## regular C-C bond with added H and OH near the interface of SiO2 on the polar faces of 4H-SiC (model 4), 4H-SiC(0001) Si-face/SiO₂, interface no. 1, 1.1 Å on the semiconductor side
TASK results
remark: one site in one model; a lower structure may be missing; the defect moves or rebonds away from this site; a nearby site is lower; a lower state of another sort isn't counted; its depth differs with its charge; the same calculation in HSE06 missed its lab check
position of the +2/+1 charge transition level relative to the valence-band maximum of 4H-SiC: 0.66 eV